Calculated properties

Q: What does r2SCAN meta-GGA give for Ba2Pt9Ga16 [Immm]?
A: The calculated energy gap is 0.00 eV.

Q: What does HSE06 hybrid DFT give for triclinic LiMnP<sub>4</sub>O<sub>12</sub> [P1, triclinic]?
A: The calculated energy gap is 3.39 eV.

Q: What does HSE06 hybrid DFT give for hexagonal ScCuGe [P-62m, hexagonal]?
A: The calculated energy gap is 0.00 eV.

Q: What does HSE06 hybrid DFT give for monoclinic La<sub>6</sub>Bi<sub>2</sub>TeSe<sub>3</sub> [C2/m, monoclinic]?
A: The calculated energy gap is 0.00 eV.

Q: What does HSE06 hybrid DFT give for monoclinic FeSi<sub>3</sub> [P2<sub>1</sub>/m, monoclinic]?
A: The calculated energy gap is 0.00 eV.

Q: What does HSE06 hybrid DFT give for monoclinic K<sub>2</sub>Fe(CO<sub>3</sub>)<sub>2</sub> [C2/m, monoclinic]?
A: The calculated energy gap is 3.91 eV.

Q: What does r2SCAN meta-GGA give for tetragonal Hf<sub>2</sub>ZrIr<sub>9</sub> [P4/mmm, tetragonal]?
A: The calculated energy gap is 0.00 eV.

Q: What does HSE06 hybrid DFT give for monoclinic Cs<sub>2</sub>YNpS<sub>4</sub> [P2/m, monoclinic]?
A: The calculated energy gap is 1.81 eV.

Q: What does r2SCAN meta-GGA give for tetragonal CaPdPtIn<sub>2</sub> [P4/nmm, tetragonal]?
A: The calculated energy gap is 0.00 eV.

Task: estimate the HSE06 hybrid DFT result for TiP2O7 [P21/c].
Answer: calculated energy gap 4.62 eV

Task: estimate the HSE06 hybrid DFT result for tetragonal sodium strontium uranium fluoride (NaSr2UF8) [I4/mmm].
Answer: calculated energy gap 2.39 eV

Q: What does HSE06 hybrid DFT give for triclinic K<sub>2</sub>PbCuF<sub>8</sub> [P-1, triclinic]?
A: The calculated energy gap is 3.91 eV.

Q: What does r2SCAN+U give for triclinic Rb<sub>2</sub>PaNp<sub>3</sub>O<sub>12</sub> [P-1, triclinic]?
A: The calculated energy gap is 1.91 eV.

Q: What does HSE06 hybrid DFT give for monoclinic Mn<sub>2</sub>HfSe<sub>6</sub> [C2/m, monoclinic]?
A: The calculated energy gap is 0.34 eV.

Task: estimate the HSE06 hybrid DFT result for triclinic C<sub>11</sub>H<sub>15</sub>NO<sub>7</sub>S<sub>2</sub>V [P-1, triclinic].
Answer: calculated energy gap 3.59 eV

Task: estimate the r2SCAN+U result for BaNpO3 [Pnma].
Answer: calculated energy gap 2.38 eV